Crystal, Space group, Case, Theory, Remark, Result
ZrHfO₄, Pc, "defect pair of a missing zirconium atom and a hydrogen interstitial defect, chemically ordered alloy", r²SCAN, the host may rearrange around v_Zr–H_i(+1); v_Zr(0) can rearrange into a lower defect; the host may rearrange around v_Zr(0); v_Zr can rearrange into a lower defect, pair binding energy for v_{Zr} (q = 0) + Hᵢ (q = +1) -> (v_{Zr}-Hᵢ) (q = +1) (isolated defects minus complex) 1.29 eV
Sr₂P₂S₆, P2₁/c, missing strontium atom, r2SCAN with HSE06 band edges, further charges may be stable, number of unpaired electrons (q = +1) 1; number of unpaired electrons (q = -2) 0.00
CuNi(010) surface, Pmmn, "CuNi-terminated, with CuNi beneath", r²SCAN, -, E_vac − E_F 4.60 eV
Hg₂GeO₄, Fddd, "lanthanum-on-mercury substitution, atomic chemical potentials pinned by the products of host decomposition", r2SCAN+rVV10 with HSE06 band edges, -, formation energy E_f of the defect with charge +1 for a Fermi level at the top of the valence band -1.19 eV; formation energy E_f of the defect with charge 0 for a Fermi level at the top of the valence band 1.05 eV
hexagonal Mn₅Si₃(10-10) surface, P6₃/mcm, "Si-terminated, with Mn beneath", r²SCAN, -, half the trace of the surface stress tensor (tensile positive) 1.4 N/m
V₀.₅Lu₀.₅B₂, P6/mmm, chemically disordered alloy, r²SCAN, -, mean nearest-neighbour V–B distance 2.42 Å; mean nearest-neighbour Lu–B distance 2.50 Å
BiS₂, C2/m, "chlorine-on-sulfur substitution, 4i site at (0.16, 0, 0.84), under the growth conditions most favorable for the defect", r2SCAN+rVV10 with HSE06 band edges, -, formation energy E_f of the defect with charge +1 for a Fermi level at the top of the valence band -0.34 eV; formation energy E_f of the defect with charge 0 for a Fermi level at the top of the valence band 1.29 eV; formation energy E_f of the defect with charge -1 for a Fermi level at the top of the valence band 2.18 eV
wurtzite CdS, -, fluorine-on-sulfur substitution, DD-RSH-CAM, -, trap level E_t − E_v (-1/+1) 2.66 eV; trap depth E_c − E_t (-1/+1) 0.16 eV
BiInSe, Pnma, -, r2SCAN+rVV10, -, energy above the ground-state hull 0.0 meV per atom; E_coh 3.08 eV per atom; density 7.27 g cm⁻³; energy of formation including the spin-orbit interaction -0.438 eV per atom
KDyS2, R-3m, Co on Dy's site, r2SCAN+rVV10 with HSE06 band edges, further charges may be stable, zero-phonon line (ZPL) for electron capture at q = +1 2.54 eV; Franck–Condon relaxation energy on electron trapping by the +1 charge state 0.36 eV; average phonon energy for electron capture in charge state +1 28 meV; lower bound on the Huang–Rhys factor S for electron capture in charge state +1 12.8; classical activation energy for non-radiative electron capture by a centre of charge +1 3.24 eV; vertical emission energy for radiative electron capture by the +1 state 2.17 eV
YMn2SiN, Cmcm, "neutral Mn vacancy, Mn-rich", r²SCAN, -, ΔE_f 2.04 eV
Pb₀.₄₈₆Sn₀.₅₁₄Te, Fm-3m, chemically disordered alloy, r2SCAN+rVV10, -, V/N 33.0 Å³ per atom
Be3N2, P63/mmc, "(10-10) surface, ending in Be2N over Be2N2", r²SCAN, -, surface energy σ 1.61 J/m²
mitrofanovite Pt3Te4, R-3m, "neutral Te vacancy, site 6c at 0 0 0.29, Te-rich", r2SCAN+rVV10, -, unrelaxed E_form 2.39 eV; change in total magnetization 0.0 μ_B
Mg₂SmH₇(101) surface, P4₁2₁2, "terminated by half a layer of H, with MgH₂ (out of Mg₂H₃), Mg₂H₂ (out of Mg₂H₃) and Mg beneath, from the bulk band edges", HSE06, 4f levels left out, VBM depth below vacuum 5.19 eV
patronite VS4, C2/c, "(11-1) surface, ending in 2 S over S, from the bulk band edges", HSE06, -, VBM depth below vacuum 5.98 eV